Formula  System  Theory  Remark  Segregation energy from its most stable form, off the lattice sites beside an empty Co site, in bulk CoSi2 (negative if bound) [eV]
W at a Co site of the [001] Σ5 (310) symmetric tilt grain boundary in C1 (CaF2-type) CoSi2  substituting for Co 1.8 Å from the boundary plane, one solute atom per 0.89 nm²  DFT-r2SCAN  not checked against measurements; a lower, rearranged form isn't counted  -1.24